Computed values

low-density amorphous InGaZnO4 (4.75 g/cm³), O atom (bonded to 2 Ga and 1 Zn; 3.43 Å from the defect) at an O vacancy (charge +2; the missing O was bonded to 3 In; nearest metals In at 2.2 Å, In at 2.3 Å, In at 2.6 Å, Ga at 3.3 Å and Zn at 3.7 Å) by LAK on r²SCAN geometries (remark: such values missed their lab check; a learned potential made the glass; includes a lasting rearrangement of the glass) → ¹⁷O QCC (C_Q) 5.39 MHz
amorphous phase of In-Ga-Zn-O with 4:2:3 cation stoichiometry, O atom (bonded to 2 In, 1 Ga and 1 Zn at 1.92 to 2.38 Å), no defects, quench #6 by HSE06 on r²SCAN geometries (remark: such values missed their lab check; a learned potential made the glass) → ¹⁷O QCC (C_Q) 4.50 MHz
amorphous In-Zn-O with In:Zn = 1:3, O atom (neighbours Zn at 2.00 Å (which has 5 O), In at 2.03 Å (5 O), In at 2.05 Å (4 O); 2.31 Å from the defect) at an O vacancy (charge +2; the missing O was bonded to 2 In and 2 Zn; nearest metals In at 2.1 Å, Zn at 2.6 Å, Zn at 2.6 Å, In at 2.7 Å and Zn at 3.2 Å) by r2SCAN (remark: such values missed their lab check; a learned potential made the glass; includes a lasting rearrangement of the glass) → ¹⁷O QCC (C_Q) 2.57 MHz, quadrupolar asymmetry 0.66
amorphous In-Ga-Zn oxide (In:Ga:Zn = 2:2:1), O atom (bonded to 3 In and 1 Ga at 1.85 to 2.42 Å), defect-free, quenched sample 8 by HSE06 on r²SCAN geometries (remark: such values missed their lab check; a learned potential made the glass; the sign means little, as η is near 1) → ¹⁷O QCC (C_Q) 2.26 MHz
amorphous phase of In-Ga-Zn-O with 3:1:1 cation stoichiometry, O atom (bonded to 3 In; 3.14 Å from the defect) at interstitial H (charge +1; as a hydroxyl; nearest metals Zn at 2.4 Å, In at 2.6 Å, Ga at 2.7 Å, In at 3.1 Å and In at 3.1 Å) by r2SCAN (remark: such values missed their lab check; a learned potential made the glass) → ¹⁷O QCC (C_Q) 3.92 MHz, quadrupolar asymmetry 0.43
amorphous In-Zn-O with In:Zn = 5:1, O atom (bonded to 3 In and 1 Zn at 2.12 to 2.29 Å), no defects, quench #2 by r²SCAN with semicore states (remark: such values missed their lab check; a learned potential made the glass; the sign means little, as η is near 1) → ¹⁷O QCC (C_Q) -3.76 MHz
amorphous phase of In-Ga-Zn-O with 10:1:1 cation stoichiometry, O atom (bonded to 2 In, 1 Ga and 1 Zn at 1.87 to 2.46 Å), no defects, quench #1 by LAK on r²SCAN geometries (remark: such values missed their lab check; a learned potential made the glass) → ¹⁷O QCC (C_Q) 3.25 MHz
amorphous In-Zn oxide (In:Zn = 1:1), O atom (bonded to 2 In and 1 Zn; 3.55 Å from the defect) at an O vacancy holding one H (charge +1; as H on metal; the missing O was bonded to 3 In and 1 Zn; nearest metals Zn at 2.0 Å, In at 2.2 Å, In at 2.2 Å, In at 2.7 Å and Zn at 3.3 Å) by HSE06 on r²SCAN geometries (remark: such values missed their lab check; a learned potential made the glass; the sign means little, as η is near 1) → ¹⁷O QCC (C_Q) 3.88 MHz
amorphous In-Zn-O with In:Zn = 1:2, O atom (bonded to 4 Zn at 1.92 to 2.01 Å), no defects, quench #2 by r²SCAN with semicore states (remark: such values missed their lab check; a learned potential made the glass) → ¹⁷O QCC (C_Q) 2.23 MHz
amorphous phase of In-Ga-Zn-O with 5:1:6 cation stoichiometry, O atom (bonded to 1 In and 3 Zn; 2.82 Å from the defect) at interstitial H (charge -1; as a hydroxyl; nearest metals Zn at 2.1 Å, In at 2.4 Å, Zn at 2.5 Å, Zn at 2.6 Å and Zn at 2.9 Å) by LAK on r²SCAN geometries (remark: such values missed their lab check; a learned potential made the glass; the structure isn't a minimum in HSE06; it may ionize in a larger cell; metals trap two of the electrons, and in HSE06 such forms are almost never as stable as charge +1; includes a lasting rearrangement of the glass) → ¹⁷O QCC (C_Q) 2.61 MHz
amorphous In-Ga-Zn oxide (In:Ga:Zn = 4:1:1), O atom (bonded to 4 In; 2.71 Å from the defect) at interstitial H (charge -1; as H on metal; nearest metals In at 1.8 Å, In at 2.0 Å, In at 2.9 Å, In at 3.0 Å and Ga at 3.0 Å) by r2SCAN (remark: such values missed their lab check; a learned potential made the glass; usually not the lowest form at this charge) → ¹⁷O QCC (C_Q) -2.00 MHz, quadrupolar asymmetry 0.56
amorphous Ga2O3, O atom (bonded to 3 Ga; 3.31 Å from the defect) at an O vacancy holding one H (charge -1; as H on metal; the missing O was bonded to 3 Ga; nearest metals Ga at 1.8 Å, Ga at 1.9 Å, Ga at 2.4 Å, Ga at 3.3 Å and Ga at 3.6 Å) by LAK on r²SCAN geometries (remark: such values missed their lab check; a learned potential made the glass; metals trap two of the electrons, and in HSE06 such forms are almost never as stable as charge +1) → ¹⁷O QCC (C_Q) 5.13 MHz